Calculated properties

Crystal, Space group, Functional, Result
Cr3H3SiCO6, P-3, r2SCAN+U+rVV10, net magnetization 0.00 μB/atom
Hf7Nb42Ge23, Pm, r2SCAN meta-GGA, volume per atom 17.5 Å³ per atom
TaSeS, Pnma, r2SCAN+rVV10, volume per atom 21.1 Å³ per atom
FeGe16Si6O44(PO4), C2, HSE06 hybrid DFT, computed energy band gap 4.65 eV